Simulation summary

Task: estimate the r²SCAN result for KNiPu2S4 in Cmcm.
Answer: net magnetization 1.12 μB per atom